First-principles data

hexagonal WMo2C3 in P-6m2 by PET-OMat-S (machine-learned potential) (remark: without LO-TO splitting) -> highest-frequency Γ mode without LO–TO splitting 711 cm-1
cubic Ba2ZrTiO6 in Fm-3m, Hf replacing Zr, 1 out of 4 by DFT (r2SCAN) -> lattice parameter a 8.185 Å, ⟨d⟩ from the doped site to its 6 NNs 2.089 Å, change in average atomic volume -0.368 %
monoclinic ordered In0.75Al0.25P in Cm by DFT (PBE) -> heat of formation -0.33 eV/atom
orthorhombic La2BC3 in Amm2 by DFT (r2SCAN) -> average B nearest-neighbor distance 1.390 Å
rhombohedral ordered Cd0.2Zn0.8S in R3m by DFT (PBE) (remark: doubtful: it includes the strain energy of another functional's geometry) -> heat of formation -0.76 eV/atom
epsilon-HfH2 in I4/mmm, (100) surface, 5.2 Å film by optB88-vdW -> WF 2.84 eV
Hf2TiC3 in I4/mmm, (001) surface, 13.5 Å film by DFT (r2SCAN) -> mean nearest-neighbor separation 2.191 Å, extent of the slab's atomic coordinates along the surface normal 11.23 Å, minimum distance between any two atoms 2.153 Å
trigonal CSi3 in P3m1 by DFT (PBE) -> heat of formation 0.30 eV/atom
MgZn5O6 in P3m1, neutral Zn vacancy (site 3 of 5), 36-atom cell by DFT (PBE) -> average nearest-neighbor outward relaxation at the defect site 0.292 Å, largest host-atom relaxation distance 0.355 Å
1T-SnSe2 in P-3m1, sheet, 5 layers by PBE+D3(BJ) -> mean nearest-neighbor separation 2.726 Å, distance between the outermost atomic planes 27.23 Å, mean spacing of neighbouring layers 6.011 Å
beta-cobalt metal(001), film 19.0 angstroms in thickness by RPBE -> net spin moment 1.67 μB/atom
orthorhombic Si3Ge2Sn(100) in Imm2, 4.1-Å-thick slab passivated with hydrogen by SCAN -> electron affinity χ 3.27 eV